Calculated properties

| Formula | System | Functional | Remark | Result |
|---|---|---|---|---|
| solid Mo(C16H20)H2 (C16H20 has SMILES CC(C)(c1ccc[cH-]1)C(C)(C)c1ccc[cH-]1) | molecular crystal, space group C2/c, Z = 4 in the primitive cell | rev-vdW-DF2 | this method missed its lab check on differences between like compounds; this functional's sublimation energies depend on the pseudopotentials | energy of sublimation in the static-lattice approximation 122.8 kJ/mol; sublimation enthalpy at 298 K, estimated as the static lattice energy magnitude minus 2RT 117.8 kJ/mol; energy required to separate the crystal into isolated molecules frozen at their crystal geometry 124.8 kJ/mol; negative of the monomer deformation energy in the crystal (−E_def) -2.0 kJ/mol |
| solid Zr(C5Me5)(CH6B)3 (CH6B has SMILES [BH3-]C) | molecular solid, space group P43, 4 formula units in the primitive cell | r2SCAN+rVV10//rev-vdW-DF2 | the same calculation in rev-vdW-DF2 missed its lab check on differences between like compounds | energy of sublimation in the static-lattice approximation 113.2 kJ/mol; sublimation enthalpy at 298 K, estimated as the static lattice energy magnitude minus 2RT 108.2 kJ/mol |
| solid W(C5Me5)(CH2SiMe3)O2 (CH2SiMe3 has SMILES C[Si](C)(C)[CH2-]) | molecular crystal, orthorhombic, sp. gr. Pnma, 4 f.u. per unit cell | r2SCAN+rVV10//rev-vdW-DF2 | the same calculation in rev-vdW-DF2 missed its lab check on differences between like compounds | energy of sublimation in the static-lattice approximation 132.0 kJ/mol; sublimation enthalpy at 298 K, estimated as the static lattice energy magnitude minus 2RT 127.0 kJ/mol |
| sublimation 1/2 In2(C7H13N2)2(Me)4(s) → InC9H19N2(g) (C7H13N2 has SMILES CC(C)[N-]C1=NCCC1) | molecular solid in P21/c, primitive cell of 2 formula units, assumed to pack like the corresponding aluminum compound | r2SCAN-D4//rev-vdW-DF2 | the same calculation in rev-vdW-DF2 missed its lab check on differences between like compounds; the real compound may be bridged, and far less volatile | energy of sublimation in the static-lattice approximation 109.0 kJ/mol; sublimation enthalpy at 298 K, estimated as the static lattice energy magnitude minus 2RT 104.0 kJ/mol |